First-principles data

Crystal & Space group & System & experimental value & Functional & Remark & Result \\
\hline
Sr$_{10}$V$_6$O$_{25}$ & P-6, #174 & - & - & r²SCAN & - & ΔH$_f$ -3.10 eV/atom \\
KTiW$_3$Si$_8$N$_{16}$ & Amm2, #38 & - & - & r²SCAN & - & D$_{calc}$ 5.13 g/cc; signed distance to the hull of all other phases (positive above) 15 meV/atom; E$_{coh}$ per atom 6.10 eV/atom; N(E$_F$) 0.14 per eV per atom \\
BiMg$_2$O$_3$(OH)$_3$ & Cm, #8 & - & - & r2SCAN+rVV10 & - & calculated smallest direct gap 2.49 eV \\
KTbS$_2$ & R-3m, #166 & - & - & PBEsol & - & Hubbard-I promotion energy of an f electron into empty conduction states 3.5 eV \\
CsPd15S2 & P-3 & - & - & r²SCAN & the magnetic order is undecided & maximum local magnetic moment 0.37 Bohr magnetons; μ$_{0M}$ 0.09 T; absolute value of the spin polarization at E$_F$ 21 %; ferromagnetic stabilization energy relative to the lowest competing magnetic order 0.0 meV per magnetic atom \\
Cu3Al4O8 & P21/c & - & - & r2SCAN+U & - & ΔH$_f$ -2.47 eV/atom \\
Y$_8$(CN$_2$)$_3$N$_6$ & P-31m, #162 & - & - & HSE06 & - & ΔH$_f$ -1.26 eV/atom \\
MgCdS$_2$ & P4/mmm, #123 & - & - & r2SCAN+rVV10 & - & bulk modulus B$_0$ 84 GPa \\
AgTaS3 & Cmcm & (021) surface & - & r2SCAN+rVV10 & - & surface energy per unit area 0.79 J/m2 \\
Mo$_2$Ga$_2$C & P6$_3$/mmc, #194 & - & - & r²SCAN & - & net magnetic moment μ 0.00 μB per atom \\
Sc2ZrWReOs3 & Pmm2 & - & - & r²SCAN & - & ΔH$_f$ -0.37 eV/atom \\
In$_2$SiO$_5$ & Pnnm, #58 & - & - & r²SCAN & - & ΔH$_f$ -2.23 eV/atom \\
Cs$_{11}$La$_{13}$N$_2$Se$_{18}$S$_5$ & Pm, #6 & - & - & r²SCAN & - & calculated VBM–CBM gap 1.66 eV \\
MgIn2Se4 & I-4 & - & - & HSE06 & - & calculated smallest direct gap 2.30 eV \\
TiO$_2$ & Pbcn, #60 & - & TiO2 (anatase, I41/amd): hole mass 0.8 m_e & r²SCAN & - & highest hole effective mass in any crystal direction 12.7 m₀; VB1–VB2 splitting at the VBM 0.07 eV; minimum VB1–VB2 splitting over states near the VBM 0.00 eV; energy separation between the VBM and the opposite-spin valence band edge 0.00 eV \\
Zn$_4$SeS$_3$ & R3m, #160 & Li$_\text{Zn}$ & - & a hydrogen-like model (on r2SCAN's band mass) & a hydrogen-like estimate & min(E$_T$ − E$_V$, E$_C$ − E$_T$) for the deepest defect level 0.13 eV; acceptor level position above E$_v$ 0.13 eV \\
Pt$_5$Si$_3$ & Pbam, #55 & - & - & r²SCAN & - & net magnetic moment μ 0.00 μB per atom \\
Ca$_3$C$_{16}$I$_2$ & R-3m, #166 & - & - & r2SCAN+rVV10 & - & net magnetic moment μ 0.00 μB per atom \\
CsHgBr$_2$Cl & P4/mmm, #123 & - & - & r2SCAN+rVV10 & - & D$_{calc}$ 5.39 g/cc; signed distance to the hull of all other phases (positive above) 18 meV/atom; E$_{coh}$ per atom 2.43 eV/atom; N(E$_F$) 0.09 per eV per atom \\
Ag3CdGa2Te6 & Pm & - & - & r²SCAN & - & D$_{calc}$ 5.88 g/cc; signed distance to the hull of all other phases (positive above) 49 meV/atom; E$_{coh}$ per atom 2.70 eV/atom; N(E$_F$) 0.34 per eV per atom \\
ThHf$_2$O$_6$ & P2$_1$/c, #14 & - & - & HSE06 & - & calculated smallest direct gap 5.76 eV; D$_{calc}$ 9.94 g/cc; signed distance to the hull of all other phases (positive above) 101 meV/atom \\
LiBa$_4$BiTe$_3$ & Pnma, #62 & - & - & HSE06 & - & calculated smallest direct gap 1.64 eV; calculated fundamental gap including spin–orbit effects 1.18 eV \\
Y$_3$Si$_2$ & P6$_3$mc, #186 & - & - & r²SCAN & - & D$_{calc}$ 4.37 g/cc; signed distance to the hull of all other phases (positive above) 50 meV/atom; E$_{coh}$ per atom 5.10 eV/atom; N(E$_F$) 0.58 per eV per atom \\
ScMg$_5$ & Cmmm, #65 & - & - & r²SCAN & - & ΔH$_f$ -0.01 eV/atom \\
RbNaO & P4/nmm, #129 & - & - & r²SCAN & - & ΔH$_f$ -1.21 eV/atom \\
Ce$_7$Y$_2$Pt$_2$Pa$_2$O$_{24}$ & Immm, #71 & - & - & r²SCAN & - & bulk modulus B$_0$ 183 GPa \\
Sr2Bi2O5 & Pnma & - & - & r²SCAN & - & average volume per atom 19.0 A^3/atom \\
LiGeSi$_2$As$_3$ & Pnma, #62 & - & - & HSE06 & - & calculated VBM–CBM gap 1.60 eV \\
Sm(HSeO$_3$)(SeO$_3$)·2H$_2$O & P2$_1$2$_1$2$_1$, #19 & - & - & HSE06 & 4f levels left out & calculated VBM–CBM gap 6.00 eV \\
BaLaY$_4$O$_8$ & P2$_1$/m, #11 & - & - & r²SCAN & - & bulk modulus B$_0$ 126 GPa \\
Ta$_{22}$TlGa$_5$SnC$_{16}$ & P3m1, #156 & - & - & r²SCAN & - & ΔH$_f$ -0.61 eV/atom \\
NaInSe$_2$ & R-3m, #166 & (10-11)-oriented surface & - & r2SCAN+rVV10 & - & surface energy per unit area 0.53 J/m2 \\